DFT results

| Formula | System | Method | Remark | Charge-state transition level (-2/0) under the CBM [eV] |
|---|---|---|---|---|
| interstitial O in amorphous InGaZnO4 of low density (5.53 g/cm³) | at a site where it rests at charge 0 as a peroxide ion, with O bonded to Zn at 2.06 Å, Ga at 2.28 Å, In at 2.38 Å, and O bonded to Zn at 2.01 Å, In at 2.19 Å | HSE06 (relaxed in HSE06) | a learned potential made the glass; not checked against measurements, and a related check on crystals missed; the RPA puts such levels lower in energy; one site in one model | 0.91 |